## isolated Pt adatom on Al(111) under 1.5% biaxial tensile strain
r2SCAN+rVV10 results
shortest distance to an Al atom at the transition state of the lowest-barrier hop: 2.33 Å
transition-state height above the clean surface's topmost atom, for the lowest-barrier hop: 1.43 Å
Bader charge at the transition state for the most favourable hop: -2.16 e
magnitude of the Hirshfeld atomic spin population N↑ − N↓ of the adatom at the easiest hop's saddle point: 0.00 μB